Calculated properties

DFT-PBEsol gives Mn3NiN (manganese nickel nitride) [Pm-3m] (remark: doubtful) a magnetic moment per atom of 1.44 μB per atom.
DFT-PBEsol predicts that CdCo2SnO6 [R3] (on the lattice of CdTi2SnO6) has a magnetic moment per atom of 0.40 μB per atom.
DFT (r2SCAN) gives PdNi [R-3m] (started as R-3m) a magnetic moment per atom of 0.57 μB per atom.
PBE+U gives SrMn3O6 [C2/m] a magnetic moment per atom of 1.10 μB per atom.
DFT-PBEsol predicts that MnS (manganese sulfide) [I-4m2] (-2% biaxial strain in the (001) plane) has a magnetic moment per atom of 0.00 μB per atom.
DFT-PBE predicts that ilmenite-type manganese metastannate has a magnetic moment per atom of 0.00 μB per atom.
hybrid DFT (HSE06) gives KLaMoO4 [P4/nmm] a magnetic moment per atom of 0.23 μB per atom.
Experiment gives Mn0.5Cr0.5O2 (alloy, orthorhombically distorted rutile, CaCl2 type, Pnnm) at ambient pressure a saturation moment per atom of 0.107 μB. DFT (r2SCAN) predicts that CrMnO4 [Cmmm] (at 15 GPa) has a magnetic moment per atom of 0.17 μB per atom.